| Formula | Symmetry | Theory | Remark | Formation energy [eV/atom] |
|---|---|---|---|---|
| Al2GaP3 | C2221, orthorhombic | LDA | doubtful: it includes the strain energy of another functional's geometry | -0.5 |
| YSr2S3 | P-3m1, trigonal | r2SCAN | - | -2.4 |
| KTlCl4 | I41/a | r2SCAN | - | -1.4 |
| Ga2MnTiY2B | Cm, monoclinic | PBEsol | - | -0.4 |
| Co2CuAgAl4 | C222 | WC | - | -0.3 |
| Mg2Zn6Se3STe4 | Fmm2 | PBEsol | - | -0.6 |
| RhPtNi2 | P4mm | PBEsol | - | 0.0 |
| Sn2Tl2Al2La3 | Cm, monoclinic | r2SCAN | - | -0.6 |
| Ag4GeSb3 | Pm-3m | PET-OMat-S (machine-learned potential) | - | 0.2 |
| IrCrTiHf | I4/mmm, tetragonal | LDA | doubtful: it includes the strain energy of another functional's geometry | -0.5 |
| Ba8AuN2 | C2/m | AM05 | doubtful: it includes the strain energy of another functional's geometry | -0.3 |
| ZnNiPtHf | I-4m2, tetragonal | PBEsol | - | -0.7 |
| ordered Mg0.5Zn0.5Sc | P4mm, tetragonal | PBEsol | - | -0.1 |
| HfSrBaS4 | Cmmm, orthorhombic | r2SCAN+SOC | doubtful: it includes the strain energy of another functional's geometry | -2.2 |
| Zr7HfN8O4 | Imm2, orthorhombic | MS-B86bl | doubtful: it includes the strain energy of another functional's geometry | -2.1 |
| SnCu2Br6 | R-3, rhombohedral | PET-OMAD-S+D3(BJ) (machine-learned potential) | - | -0.7 |